Calculated properties

| Crystal | Symmetry | Case | Functional | Remark | Result |
|---|---|---|---|---|---|
| IrCoCdSi(110) surface | P4mm, #99 | d<sub>slab</sub> = 4.0 Å | r2SCAN | - | density of electronic states g(E) within roughly 0.2 eV on either side of the Fermi level 0.530 states/eV per atom; spin polarization around the Fermi energy -18.72 %; maximum spin magnetic moment on a single atom 1.647 μB |
| WGeSi(100) surface | I4mm, #107 | d<sub>slab</sub> = 6.6 Å | PBE | - | density of electronic states g(E) within roughly 0.2 eV on either side of the Fermi level 0.762 states/eV per atom |
| NbWSe4 | C2/m | sheet, 2 layers | PBE+D3(BJ) | - | density of electronic states g(E) within roughly 0.2 eV on either side of the Fermi level 0.548 states/eV per atom |
| Li4MgHg2Ge | R3m | (11-20) surface, 6.8 Å film | PBEsol | doubtful | density of electronic states g(E) within roughly 0.2 eV on either side of the Fermi level 0.407 states/eV per atom |
| W3MoSi8 | Immm | (010) surface, 11.8 Å film | r2SCAN | - | density of electronic states g(E) within roughly 0.2 eV on either side of the Fermi level 0.339 states/eV per atom |
| W<sub>2</sub>HfMoS<sub>4</sub>Se<sub>4</sub> | Pm, #6 | isolated sheet, 2-layer | LDA | - | density of electronic states g(E) within roughly 0.2 eV on either side of the Fermi level 0.379 states/eV per atom |
| B2 nickel monoaluminide(110) surface | - | d<sub>slab</sub> = 8.2 Å | optB86b-vdW | - | density of electronic states g(E) within roughly 0.2 eV on either side of the Fermi level 0.506 states/eV per atom |
| BaNi2As2 | C2/m | - | PBE | - | density of electronic states g(E) within roughly 0.2 eV on either side of the Fermi level 0.723 states/eV per atom |
| delafossite PtCoO<sub>2</sub>(11-20) surface | - | d<sub>slab</sub> = 5.7 Å | WC | - | density of electronic states g(E) within roughly 0.2 eV on either side of the Fermi level 0.633 states/eV per atom |
| titanium disilicide | - | (001)-cut slab, ~8 Å thick, outermost Ti replaced by Zr | PBE | - | density of electronic states g(E) within roughly 0.2 eV on either side of the Fermi level 0.571 states/eV per atom |
| Ni3Sn4 | C2/m | - | PBE | - | density of electronic states g(E) within roughly 0.2 eV on either side of the Fermi level 0.408 states/eV per atom |
| CoPtNi<sub>2</sub>Si<sub>4</sub>(001) surface | P2<sub>1</sub>/m, #11 | d<sub>slab</sub> = 7.7 Å | PBEsol | - | density of electronic states g(E) within roughly 0.2 eV on either side of the Fermi level 0.462 states/eV per atom |
| TaSnS<sub>2</sub>Se<sub>2</sub> | P2/m, #10 | isolated sheet, 2-layer | LDA | - | density of electronic states g(E) within roughly 0.2 eV on either side of the Fermi level 0.389 states/eV per atom |
| EuGe2-type calcium disilicide | - | - | PBEsol | - | density of electronic states g(E) within roughly 0.2 eV on either side of the Fermi level 0.190 states/eV per atom; average band velocity magnitude at E<sub>F</sub> 6.447 10⁵ m/s |
| TiRu2Cu | P4/mmm | (110) surface, 8.7 Å film | PBE | - | density of electronic states g(E) within roughly 0.2 eV on either side of the Fermi level 1.137 states/eV per atom |
| Nb<sub>4</sub>C<sub>2</sub>PS(11-20) surface | P-6m2, #187 | d<sub>slab</sub> = 6.6 Å | PBE | - | density of electronic states g(E) within roughly 0.2 eV on either side of the Fermi level 0.708 states/eV per atom |